[r2SCAN+rVV10] W interstitial within a freestanding 2H-WS2 monolayer (remark: a further charge may be stable): most stable charge state for EF at midgap = 0.00 e
[dielectric-dependent range-separated hybrid r2SCAN] In adsorbed on free-standing monolayer 1T-HfS2: most stable charge state for EF at midgap = 1 e, largest stable q (signed) = 1 e, lowest thermodynamically stable charge state = 0.00 e
[DFT-HSE06] Sn substitutional at the Te site of freestanding single-layer 2H-MoTe2 (remark: a charge is only barely stable): most stable charge state for EF at midgap = 0.00 e, largest stable q (signed) = 1 e, lowest thermodynamically stable charge state = -1 e
[r2SCAN+rVV10] Fe substitutional at the Mo site of freestanding single-layer 2H-MoS2: most stable charge state for EF at midgap = 0.00 e
[r2SCAN+rVV10] Pt interstitial within a freestanding 2H-WSe2 monolayer: most stable charge state for EF at midgap = 0.00 e
[DFT-HSE06] Se_P point defect in unsupported 1L black phosphorus (remark: a charge is only barely stable): most stable charge state for EF at midgap = 0.00 e, largest stable q (signed) = 1 e, lowest thermodynamically stable charge state = -1 e
[DFT-HSE06] W substitutional at the Mo site of freestanding single-layer 2H-MoSe2: most stable charge state for EF at midgap = 0.00 e, sole thermodynamically stable charge = 0.00 e
[r2SCAN+rVV10] O2-substituted 1T-PtSe2 single layer, O2 on the Se sublattice, free-standing: most stable charge state for EF at midgap = 0.00 e
[rev-vdW-DF2] S-substitutional N in freestanding ML GaS: most stable charge state for EF at midgap = -1 e
[dielectric-dependent range-separated hybrid r2SCAN] Se-substitutional Si in freestanding ML InSe: most stable charge state for EF at midgap = 0.00 e, largest stable q (signed) = 2 e, lowest thermodynamically stable charge state = -1 e
[dielectric-dependent range-separated hybrid r2SCAN] OH-for-N substitution in a suspended h-BN monolayer: most stable charge state for EF at midgap = 0.00 e, largest stable q (signed) = 2 e, lowest thermodynamically stable charge state = 0.00 e
[r2SCAN+rVV10] vacancy on an outer site of S in free-standing monolayer TiS3: most stable charge state for EF at midgap = 0.00 e
[dielectric-dependent range-separated hybrid r2SCAN] Sb on Sn's site beside a vacancy of S in free-standing monolayer 1T-SnS2: most stable charge state for EF at midgap = 1 e, largest stable q (signed) = 1 e, lowest thermodynamically stable charge state = -1 e
[r2SCAN+rVV10] tantalum substituting for tungsten in a free-standing 2H Janus WSSe single layer: most stable charge state for EF at midgap = -1 e
[dielectric-dependent range-separated hybrid r2SCAN] O2-substituted 1T-SnSe2 single layer, O2 on the Se sublattice, free-standing: most stable charge state for EF at midgap = 0.00 e, largest stable q (signed) = 2 e, lowest thermodynamically stable charge state = 0.00 e
[DFT-HSE06] Zr-substitutional Nb in freestanding ML 1T-ZrSe2: most stable charge state for EF at midgap = 0.00 e, largest stable q (signed) = 1 e, lowest thermodynamically stable charge state = -1 e
[DFT-HSE06] S-substitutional Se in freestanding ML 1T-PtS2: most stable charge state for EF at midgap = 0.00 e, sole thermodynamically stable charge = 0.00 e
[DFT-HSE06] Hf-substitutional Zr in freestanding ML 1T-HfSe2: most stable charge state for EF at midgap = 0.00 e, sole thermodynamically stable charge = 0.00 e
[dielectric-dependent range-separated hybrid r2SCAN] In on Ga's site in free-standing monolayer GaSe (remark: a charge is only barely stable): most stable charge state for EF at midgap = 0.00 e, largest stable q (signed) = 0.00 e, lowest thermodynamically stable charge state = -1 e
[r2SCAN+rVV10] single-atom Cl adsorbate on free-standing penta-PdSe2 monolayer: most stable charge state for EF at midgap = 0.00 e